First-principles data

We ran optB88-vdW//rev-vdW-DF2 on the surface reaction CCHC_ads → CHC_ads + C_ads over Rh(111) (remark: not checked against measurements) and found that its reaction energy (each species adsorbed separately) is 0.04 eV.